Calculated properties

## cuprite Cu₂O, uniaxial [110] strain of +1.5%
PBEsol results
E_strained − E_unstrained: 0.126 meV per atom
uniaxial tensile stress (negative in compression): 0.219 GPa

## Zn2GeSiN4 in I-42m, -3% uniaxial strain along [001], other dimensions held
r2SCAN results
E_strained − E_unstrained: 9.871 meV per atom
uniaxial tensile stress (negative in compression): -9.599 GPa

## Mo₂ReSSe₅ in Cm, -2.4% (001) biaxial strain, out-of-plane dimension fixed
rVV10 results
remark: doubtful: two programs disagree under rVV10
E_strained − E_unstrained: 12.40 meV per atom

## AgGaCl₃Br in P1, +2% strain along the [100] axis, no transverse cell relaxation
PBEsol results
E_strained − E_unstrained: 0.318 meV per atom
uniaxial tensile stress (negative in compression): 0.166 GPa

## YScIn2N4 in P4mm, +2% biaxial strain in the (001) plane, other dimensions held
r2SCAN results
E_strained − E_unstrained: 12.10 meV per atom
mean in-plane normal stress in the tension-positive convention: 7.090 GPa

## RhPt₅ in C2/m, uniaxial [100] strain of +3.6%
SevenNet-0 (machine-learned potential) results
E_strained − E_unstrained: 5.276 meV per atom
uniaxial tensile stress (negative in compression): 3.126 GPa

## Cu₂CdSnSe₃Te in Cm, -0.5% equibiaxial strain in (010)
PET-OMAD-S+D3(BJ) (machine-learned potential) results
E_strained − E_unstrained: 0.347 meV per atom
mean in-plane normal stress in the tension-positive convention: -0.466 GPa

## SrSb₂SnO₆ in R3, uniaxial [0001] strain of +4.5%
PET-OMAD-S+D3(BJ) (machine-learned potential) results
remark: doubtful: it relaxed to a cell whose proportions differ from the given one's by over 8%
E_strained − E_unstrained: 3.674 meV per atom
uniaxial tensile stress (negative in compression): 0.711 GPa